Calculated properties

Within DFT (LDA), BN in Fmm2 (+1.2% biaxial strain in the (010) plane) is found to have an energy relative to the unstrained cell of 8.786 meV/atom and a mean in-plane stress, positive in tension of 13.35 GPa.
CaTiMoO6 in P312 (+2% uniaxial strain along [0001]) was studied in DFT-PBEsol, where its energy relative to the unstrained cell equals 1.219 meV/atom and its uniaxial stress, positive in tension equals 1.837 GPa.
CoNi₃Si₈ in Cmmm (+3% uniaxial strain along [001]) was studied in MACE-MPA-0 (machine-learned potential), where its energy relative to the unstrained cell equals 5.935 meV/atom and its uniaxial stress, positive in tension equals 4.771 GPa.
CuAu-ordered InGaP₂ (-1.5% biaxial strain in the (001) plane) was studied in GFN1-xTB (tight binding), where its energy relative to the unstrained cell equals 3.334 meV/atom and its mean in-plane stress, positive in tension equals -1.504 GPa.
Within DFT-PBE, thortveitite-type In₂Si₂O₇ (+2.25% biaxial strain in the (100) plane) is found to have an energy relative to the unstrained cell of 8.342 meV/atom and a mean in-plane stress, positive in tension of 4.965 GPa.
KSc₃VP₄ in P4̄3m (+1.2% biaxial strain in the (001) plane) was studied in PET-OMat-S (machine-learned potential), where its energy relative to the unstrained cell equals 1.563 meV/atom and its mean in-plane stress, positive in tension equals 0.739 GPa.
orthorhombic BaTiO₃ (-2.4% uniaxial strain along [100], other dimensions held) was studied in rigid-ion Morse (force field) (remark: doubtful), where its energy relative to the unstrained cell equals 5.583 meV/atom and its uniaxial stress, positive in tension equals -6.091 GPa.
hexagonal CsMgCl₃ (+1% biaxial strain in the (0001) plane) was studied in PET-MAD-S 1.6+D3(BJ) (machine-learned potential), where its energy relative to the unstrained cell equals 0.748 meV/atom and its mean in-plane stress, positive in tension equals 0.417 GPa.
Within MACE-MPA-0 (machine-learned potential), zeta phase FeZn₁₃ (+1% biaxial strain in the (001) plane) is found to have an energy relative to the unstrained cell of 1.043 meV/atom and a mean in-plane stress, positive in tension of 1.131 GPa.
Within DFT-PBEsol, Sr3Ir2O7 in Ccce (-1% uniaxial strain along [100]) is found to have an energy relative to the unstrained cell of 0.455 meV/atom and a uniaxial stress, positive in tension of -1.108 GPa.
CdZn₂O₃ in P6₃mc (+2.4% uniaxial strain along [0001]) was studied in DFT-PBEsol, where its energy relative to the unstrained cell equals 3.213 meV/atom and its uniaxial stress, positive in tension equals 3.435 GPa.
HfTiO₄ in C2/m (+2.25% shear strain between [010] and [001]) was studied in DFT-PBE, where its energy relative to the unstrained cell equals 0.931 meV/atom and its shear stress equals 1.006 GPa.
Ga2S2Te in I41md (+2.4% biaxial strain in the (001) plane) was studied in DFT-PBEsol, where its energy relative to the unstrained cell equals 5.085 meV/atom and its mean in-plane stress, positive in tension equals 1.424 GPa.
ScInO₃ in R32 (-1% biaxial strain in the (0001) plane) was studied in DFT-r2SCAN, where its energy relative to the unstrained cell equals 2.842 meV/atom and its mean in-plane stress, positive in tension equals -3.450 GPa.
Within Tersoff (force field), Ge3Si in P3m1 (-1% uniaxial strain along [0001]) is found to have an energy relative to the unstrained cell of 1.101 meV/atom and a uniaxial stress, positive in tension of -1.612 GPa.
CdGePAs in R3m (-3% uniaxial strain along [0001], other dimensions held) was studied in PET-OMAD-S (machine-learned potential), where its energy relative to the unstrained cell equals 7.547 meV/atom and its uniaxial stress, positive in tension equals -3.395 GPa.
Within DFT-PBEsol, Ge₇C in P3m1 (-0.8% biaxial strain in the (0001) plane) is found to have an energy relative to the unstrained cell of 1.645 meV/atom and a mean in-plane stress, positive in tension of -1.501 GPa.
Ba₂PCl in R3̄m (+0.8% uniaxial strain along [11-20]) was studied in DFT-PBEsol, where its energy relative to the unstrained cell equals 0.271 meV/atom and its uniaxial stress, positive in tension equals 0.358 GPa.
Within PET-OMat-S (machine-learned potential), Ga6NP5 in C222 (+2.4% biaxial strain in the (001) plane) is found to have an energy relative to the unstrained cell of 9.060 meV/atom and a mean in-plane stress, positive in tension of 3.107 GPa.
TiWRu₂ in P4/mmm (-1.5% biaxial strain in the (001) plane) was studied in PET-OMAD-S (machine-learned potential), where its energy relative to the unstrained cell equals 6.608 meV/atom and its mean in-plane stress, positive in tension equals -5.003 GPa.
Within rigid-ion Morse (force field), BaSrTi₂O₆ in P4mm (-1.2% uniaxial strain along [100]) (remark: doubtful) is found to have an energy relative to the unstrained cell of 0.861 meV/atom and a uniaxial stress, positive in tension of -1.857 GPa.
Ta₂O₅ in Pmmn (+1.5% biaxial strain in the (001) plane) was studied in DFT-PBEsol, where its energy relative to the unstrained cell equals 10.08 meV/atom and its mean in-plane stress, positive in tension equals 7.791 GPa.
Within r²SCAN+SOC, ferroelectric LiTaO₃ in R3c (-1.6% uniaxial strain along [0001]) is found to have an energy relative to the unstrained cell of 2.002 meV/atom and a uniaxial stress, positive in tension of -3.793 GPa.
Within PET-MAD-S 1.6 (machine-learned potential), Ni₂Cu₃ in C2/m (+0.75% biaxial strain in the (100) plane) is found to have an energy relative to the unstrained cell of 1.044 meV/atom and a mean in-plane stress, positive in tension of 2.050 GPa.